First-principles data

Q: What does PBEsol on r2SCAN geometries give for the cation-centered coherent twin boundary (CTB) on (111) in hafnium nitride (HfN) in Fm-3m (remark: not checked against measurements)?
A: The planar fault energy is 23.5 mJ/m².